{"formula": "hexagonal HfTi", "sg": "No. 187", "case": "SL with (m, n) = (3, 3)", "xc": "DFT-PBEsol", "density of states within about 0.4 eV of the Fermi level [states/eV per atom]": 1.106, "Drude plasma energy (mean over directions) [eV]": 3.401, "Drude plasma energy (in the basal plane) [eV]": 3.652, "Drude plasma energy (along c) [eV]": 2.832, "resistivity times mean free path, ρλ (mean over directions) [10⁻¹⁶ Ω m²]": 16.07, "resistivity times mean free path, ρλ (in the basal plane) [10⁻¹⁶ Ω m²]": 14.49}
{"formula": "rutile vanadium dioxide", "xc": "DFT-PBEsol", "density of states within about 0.4 eV of the Fermi level [states/eV per atom]": 0.537, "spin polarisation near the Fermi level [%]": 71.38, "largest spin moment on one atom [μB]": 1.015}